Calculated properties

Formula  Symmetry  Case  Theory  Remark  Result
hydroxylated anatase TiO2(001), with 4.7 terminal OH per nm²  -  Si atom (bonded to 3 H and N, and to O of the surface) of intact adsorbed trisilylamine, coverage 0.78 per nm²  r2SCAN ΔSCF on r2SCAN+rVV10 geometries  its lab check passed, but had no case like this; the real surface's full reconstruction is left out  core-level Si 2p3/2 binding energy (from the vacuum level of the adsorbate-free surface, calibrated to one measured line) 106.61 eV
layered hexagonal phase of BeO with a zinc cation fraction of 33.3%, constrained to stay flat  -  σ = 0, single SQS configuration, Be32Zn16O48  r2SCAN+rVV10  the same calculation in HSE06 missed its lab check  calculated band gap (counting any defect levels) 3.4 eV
Al(CH3)BrCl* on Al-terminated D0₂₃ (tI16) ZrAl3(110)  -  -  optB88-vdW//rev-vdW-DF2  the same calculation in rev-vdW-DF2 missed its lab check on binding energies  harmonic free energy of adsorption at 10 Pa (200 °C) -0.64 eV; harmonic free energy of adsorption at 10 Pa (300 °C) -0.37 eV; harmonic free energy of adsorption at 10 Pa (400 °C) -0.10 eV
iridium monosilicide (IrSi)  Pnma  Zr solute, rich limits from the elemental reference phases or the onset of spontaneous vacancy formation, neglecting secondary compound phases  DFT-r2SCAN  this method missed its lab check; may not be converged with the cell's size; this route is in doubt  equilibrium activation energy of diffusion by Ir vacancies, from its most stable site (Ir-rich) 4.96 eV; equilibrium activation energy of diffusion by Ir vacancies, from its most stable site (Si-rich) 2.30 eV
lead telluride (PbTe)  Fm-3m  decohesion between adjacent (110) planes, lead and tellurium in the top layer of each fracture surface, split between planes spaced 2.31 Å apart  DFT-r2SCAN  not checked against measurements; may depend on the slab's thickness  relaxed work of separation (both faces together, in the 1×1 cell) 0.727 J/m²
Si-O bond cleavage in Si(GeH3)3-OH by OH⁻(aq), with Si(GeH3)3-OH as a model cluster for SiGe  -  3 added explicit waters, c(etchant) = 1 mol/L, along the associative path  r2SCAN-D4/SMD//B3LYP-D4  this method missed its lab check; the change with temperature is unreliable  log10 of the Eyring rate per bond in s⁻¹ (80 °C, 1 mol/L of etchant) 4.1
rhombohedral LaAlO3  R-3c  vacancy of O next to interstitial H, charge +1, atom: O with 2 Al at 1.88 to 1.93 Å and 4 La at 2.59 to 2.81 Å, 2.6 Å from the defect  r2SCAN ΔSCF  such values missed their lab check; the H fills the vacancy  core-level O 1s binding-energy shift (relative to the perfect crystal) 0.22 eV; initial-state part of the O 1s shift (relative to the perfect crystal) 0.28 eV; final-state (screening) part of the O 1s shift (relative to the perfect crystal) -0.06 eV
a-GaZnO (Ga:Zn = 2:1)  -  Ga atom (bonded to 4 O; 3.06 Å from the defect) at interstitial H (charge -1; as H on metal; nearest metals Ga at 1.7 Å, Ga at 1.8 Å, Zn at 2.7 Å, Zn at 3.0 Å and Ga at 3.1 Å)  DFT-r2SCAN  not checked against measurements; a learned potential made the glass; usually not the lowest form at this charge; without the cell's charged background, about 0.2 eV higher per unit of positive charge; with the core hole its sign may differ  initial-state Ga 1s binding-energy shift (relative to its element's mean in the defect-free film) -0.34 eV; initial-state Ga 1s binding-energy shift (relative to the same atom without the defect) -0.03 eV
TaC  Fm-3m  free-standing 0.63 nm thick (110) film, 4 atomic layers  DFT-r2SCAN  not checked against measurements  excess energy over the bulk crystal (0 K) 0.753 eV/atom; excess energy per nominal surface area (0 K) 3.42 J/m²
an O vacancy in amorphous In-La oxide (In:La = 5:1)  -  -  DFT-r2SCAN  a learned potential made the glass; not checked against measurements; the RPA puts such levels lower in energy; some of its traps are shallow in r2SCAN, and may ionise in a larger cell; at some sites another trap is over 1 eV lower  standard deviation over sites of the transition level (+2/0) 0.44 eV; standard deviation over sites of the transition level (+2/0, after any downhill hop at each charge) 0.45 eV; standard deviation over sites of the transition level (+2/0, with both charges kept at one site) 0.50 eV
HfZrO4  Pc  Sb on Hf's site, net spin 1 μB at charge -4 and 0 μB at charge -5  DFT-r2SCAN  one charge is never the lowest (negative U); the same atoms are lower as another defect; an unsure charge correction; the host also self-traps holes; such barriers missed their lab check, and real ones can be far lower  Marcus capture barrier (hole capture at charge -5) 2.16 eV
the reaction Ni(CH2CHCH2)(Cp)* → Ni(CH2CCH2)(Cp)* + H* on Ni-terminated δ-Ni2Si(100) (axes b < a < c) precovered with 7.6 H per nm²  -  1.05 nm² cell  r2SCAN+rVV10//rev-vdW-DF2  the same calculation in rev-vdW-DF2 missed its lab check on clean surfaces' barriers; the surface itself rearranges; the layer rearranges into a higher form than its reference, and a lower one may exist; only an estimate, as no saddle converged; it binds differently on the clean surface  energy of the transition state less that on the clean surface, both relative to the gas 0.80 eV
a-InGaZnO4 (cooling rate 3 K/ps)  -  O atom (bonded to 1 In, 1 Ga and 1 Zn; 2.87 Å from the defect) at an O vacancy holding one H (charge -1; as H on metal; the missing O was bonded to 2 In and 1 Zn; nearest metals In at 1.8 Å, In at 1.9 Å, Zn at 2.2 Å, Ga at 3.3 Å and Zn at 3.5 Å)  DFT-r2SCAN  such values missed their lab check; a learned potential made the glass; it may ionize in a larger cell; metals trap two of the electrons, and in HSE06 such forms are almost never as stable as charge +1  quadrupole coupling C_Q of ¹⁷O 4.89 MHz; field-gradient asymmetry η 0.56
V–O bond cleavage in VO(OH)2-OVO(OH)2 (a cluster model of V2O5) by HCl in aqueous solution  -  explicit solvation by 3 extra waters, 1 molar etchant in preassociated form, bond from metal to entering group formed first  LC-ωPBE-D3(BJ)/SMD//B3LYP-D4  this method missed its lab check; includes the metal's uptake of water; the metal may hold too few waters; forms with a further bridge, which can be much lower, were left out  Gibbs energy of the first transition state relative to the separated reactants (V-Cl forms, 25 °C) 50.3 kJ/mol; Gibbs energy of the first intermediate relative to the separated reactants (with the bond whole and a new group other than water on the metal, 25 °C) 7.9 kJ/mol; Gibbs energy of the second transition state relative to the separated reactants (H transfer, 25 °C) 27.5 kJ/mol; Gibbs energy of the second intermediate relative to the separated reactants (with the bond whole and a new group other than water on the metal, 25 °C) 19.6 kJ/mol; Gibbs energy of the third transition state relative to the separated reactants (V-O breaks, 25 °C) 44.0 kJ/mol
Os2Al3  I4/mmm  free-standing 2.83 nm thick (001) film, 20 atomic layers, both faces Al-terminated and cut 1.26 Å above the next Os layer  DFT-r2SCAN  -  relaxed interlayer spacing (layers 1 and 2 from the top) 1.163 Å; relaxed interlayer spacing (layers 2 and 3 from the top) 1.557 Å; relaxed interlayer spacing (layers 3 and 4 from the top) 1.488 Å
Si(001)-(2×1):H at −3.0% in-plane strain  -  neutral In atom on Si's site, periodic cell with a 2.22 nm² cross section  HSE06-D3(BJ)//r2SCAN+rVV10  its electronic state is in doubt; its k-points omit Γ, so the gap may be too wide  calculated gap of the thin slab with its surface states (with In in the fourth atomic layer (between the dimer rows)) 0.34 eV; highest occupied level of the slab (with In in the fourth atomic layer (between the dimer rows), relative to vacuum) -4.93 eV; lowest unoccupied level of the slab (with In in the fourth atomic layer (between the dimer rows), relative to vacuum) -4.60 eV; calculated gap of the thin slab with its surface states (with In in the fourth atomic layer (under a dimer row)) 0.31 eV; highest occupied level of the slab (with In in the fourth atomic layer (under a dimer row), relative to vacuum) -4.94 eV; lowest unoccupied level of the slab (with In in the fourth atomic layer (under a dimer row), relative to vacuum) -4.63 eV
Ge4S3Se  P-1  substitutional gallium on the germanium site, ordered alloy, site 2i, nearest neighbors S ×3, mean distance 2.44 Å, μ set to pure-element values  DFT-HSE06  not checked against measurements  formation energy with Fermi level in mid gap -0.25 eV; most stable charge with Fermi level in mid gap -1 e; formation energy with Fermi level at valence band top (charge +1) -0.33 eV; formation energy with Fermi level at valence band top (charge 0) 0.01 eV; formation energy with Fermi level at valence band top (charge -1) 0.57 eV
bixbyite In2O3  Ia-3  Zn on In's site next to a vacancy of In, on the In site with 6 O neighbours at a mean 2.18 Å and the In site with 6 O neighbours at a mean 2.19 Å, net spin 3 μB at charge +1 and 2 μB at charge 0  DFT-HSE06  the same atoms are lower as another defect; the spin is unsure  transition level above valence band (+1/0) 0.77 eV; transition level below conduction band (+1/0) 1.84 eV
iodine replacing one silicon atom 4.6 Å beneath the C54-phase TiSi2(131) surface terminated by silicon and titanium  -  axes chosen so that a < b < c  BEEF-vdW on rescaled rev-vdW-DF2 geometries  the same calculation in rev-vdW-DF2 missed its lab check on pure metals  substitution energy (I taken from gaseous HI minus ½ H2, Si returned to solid Si) 2.54 eV
amorphous In-Zn oxide (In:Zn = 1:3)  -  O atom (bonded to 3 Zn; 3.50 Å from the defect) at an O vacancy with one H 3.7 Å away (charge -1; as H on metal; the missing O was bonded to 4 Zn; the metals nearest to the vacant site are Zn at 1.3 Å, Zn at 1.7 Å, Zn at 1.7 Å, Zn at 2.8 Å and In at 3.3 Å)  DFT-r2SCAN  not checked against measurements; a learned potential made the glass; it may ionize in a larger cell; metals trap two of the electrons, and in HSE06 such forms are almost never as stable as charge +1; includes a lasting rearrangement of the glass; without the cell's charged background, about 0.2 eV higher per unit of positive charge; with the core hole its sign may differ  initial-state O 1s binding-energy shift (relative to its element's mean in the defect-free film) -0.40 eV; initial-state O 1s binding-energy shift (relative to the same atom without the defect) 0.09 eV
Ruddlesden-Popper Ca4Ti3O10  -  (001) film at 0% biaxial strain, space group P21/c, the ideal Ruddlesden-Popper cell's axes a ≤ b  DFT-PBEsol  the same calculation in r2SCAN+rVV10 missed its lab check; the Ruddlesden-Popper cell can't hold tilts that may lower it; r2SCAN+rVV10 missed a lab check of how strain shifts anatase's soft mode  soft-mode frequency along a 55 cm-1; soft-mode frequency along b 55 cm-1; soft-mode frequency along c 197 cm-1; soft-mode share of the ionic permittivity along a 0.47; soft-mode share of the ionic permittivity along b 0.47; soft-mode share of the ionic permittivity along c 0.11
pristine Cu(111) slab  -  band of the symmetric Cu-O stretch of O bonded to three Cu and Ru (2 modes per cell) at the reacting site after the step RuO4 → RuO3* + O*, lateral cell size 0.9 nm²  DFT-PBEsol  not checked against measurements; the product may have lower forms  infrared intensity (per cell, field normal to the surface) 2.0 km/mol
Si-Si bond of Si(OH)2-Si on an edge of an H-terminated ten-atom silicon cluster (a (100) surface model), oxidized by H2O2 in the presence of NH3 in water  -  stepwise oxidation by 1 molar preassociated etchant with 3 added explicit waters  PBE0-D3(BJ)/SMD//B3LYP-D4  this method missed its lab check  Gibbs energy of the reactant complex relative to the separated reactants (25 °C) 6.8 kJ/mol; Gibbs energy of the first transition state relative to the separated reactants (Si-O forms, 25 °C) 45.7 kJ/mol; Gibbs energy of the intermediate relative to the separated reactants (adduct, 25 °C) 30.2 kJ/mol; Gibbs energy of the second transition state relative to the separated reactants (Si-O forms, Si-Si breaks, O-O breaks and H transfer, 25 °C) 38.5 kJ/mol; Gibbs energy of the product complex relative to the separated reactants (25 °C) -487.6 kJ/mol
gas-phase dissociation La(SiMe3)Cl2 → LaCl2 + SiMe3  -  -  PBE0-D3(BJ)//ωB97X-D3(BJ)  not checked against measurements  bond dissociation energy at 0 K 2.26 eV
gaseous SiCl2(NHMe2)  -  name: dichloro(dimethylamine)silicon  G0W0@ωB97X-D3(BJ)//ωB97X-D3(BJ)  not checked against measurements  binding energy of occupied level 14 (counted from the highest, with levels of like energy grouped) 22.6 eV; binding energy of occupied level 15 (counted from the highest, with levels of like energy grouped) 24.0 eV; binding energy of occupied level 16 (counted from the highest, with levels of like energy grouped) 24.2 eV; binding energy of occupied level 17 (counted from the highest, with levels of like energy grouped) 24.6 eV; binding energy of occupied level 18 (counted from the highest, with levels of like energy grouped) 30.3 eV
β-Si3N4(0001) with 6.0 NH2 and 6.0 NH per nm²  -  etch step (*N)SiF3 + HF(g) → *NH + SiF4(g) (HF breaking the last Si-N back bond; once the site has reacted with 2 HF; the site also has a dative bond), 1.50 nm² cell  ωB97M-V//r2SCAN+rVV10 with a CCSD(T) cluster correction  not checked against measurements; other bonds change too; the by-product is still bonded; the reference surface relaxed to a lower form  reaction energy (from the separated reactants to the adsorbed products, before desorption) -1.34 eV; desorption energy of the gaseous product 0.65 eV
gaseous NiI  -  name: nickel monoiodide  binary-encounter-Bethe (BEB) theory on G0W0 levels//ωB97X-D3(BJ)  not checked against measurements  total electron-impact ionization cross section at 70 eV 8.81 Å²; total electron-impact ionization cross section at 100 eV 8.76 Å²; total electron-impact ionization cross section at 200 eV 7.46 Å²; total electron-impact ionization cross section at 500 eV 4.81 Å²; total electron-impact ionization cross section at 1000 eV 3.06 Å²
amorphous oxide with a metal composition of In:Ga:Zn = 1:1:4  -  In atom (with a share of the trapped electrons; neighbours O at 2.14, 2.22, 2.23 and 2.26 Å; nearest metal Zn at 2.63 Å; 4.28 Å from the defect) at interstitial H (charge -1; as a hydroxyl; nearest metals Zn at 2.3 Å, Zn at 2.7 Å, Zn at 2.7 Å, Ga at 2.8 Å and In at 2.8 Å)  LAK ΔSCF on r2SCAN geometries  not checked against measurements; a learned potential made the glass; metals trap two of the electrons, and in HSE06 such forms are almost never as stable as charge +1; includes a lasting rearrangement of the glass; without the cell's charged background, about 0.2 eV higher per unit of positive charge  core-level In 3d binding-energy shift (relative to its element's mean in the defect-free film) -0.33 eV
ZrO2 (polar orthorhombic Pca2₁) doped with Zn on 3.12% of the cation sublattice and charge-balanced by vacancies on 1.56% of O sites  -  (001) film, 0% biaxial strain, one Zr31ZnO63 SQS, lowest-barrier unconstrained switching path found, 32 f.u.  DFT (LDA)  not checked against measurements  switching barrier 22.0 meV per formula unit
amorphous SiOCN with 11% H (modelled as Si40O40N18C10H14)  -  reaction Si-N + H2S → Si-SH + H-N of one molecule with one Si-N bond, at one 1.81 Å bond picked as typical, with the attacked Si bonded to 2 O and 2 N, and the leaving N to 3 Si at angles of 106° and 127° to the bond, with the molecule beside it, before it reacts  r2SCAN+rVV10  the glass is a bond-switching model  Bader charge of the attacked Si 3.16 e; Bader charge of the leaving N -2.30 e; Bader charge of the molecule's S 0.06 e; Bader charge of the transferred H -0.02 e
Mg-alloyed rock-salt SrO containing 4 Mg in place of Sr per 16 formula units  -  one SQS supercell relaxed to zero stress, P1 symmetry, apc ≤ bpc ≤ cpc, monodomain, fixed-strain response at T = 0 K  DFT (LDA)  not checked against measurements  permittivity between fields of ±1 MV/cm (along a) 28.0; polarization induced by 1 MV/cm (along a, in the stiffer sense) 2.24 μC/cm²; energy density stored at 1 MV/cm (along a, in the stiffer sense) 1.09 J/cm³; polarization induced by 1 MV/cm (along a, in the softer sense) 2.54 μC/cm²; energy density stored at 1 MV/cm (along a, in the softer sense) 1.29 J/cm³
thermal ALD of Co on Co(0001) from Co(CO)3(NO), then O3  -  doses: 10 Pa for 2 s then 100 Pa for 10 s, with 5 s purges  a mean-field microkinetic model on rev-vdW-DF2 (worse than guessing on published processes)  this model missed its lab check; the growth of metal is probably false, as such processes give oxides; may miss an oxide, with no Hubbard U; the model has no sink for the precursor's carbon, so any that stays limits growth; no growth of Co, with solid Co3O4 favoured; that may be false, as this functional puts deposition too far uphill  net Co growth per cycle (100 °C) 0.00 atoms/nm²; net Co growth per cycle (200 °C) 0.12 atoms/nm²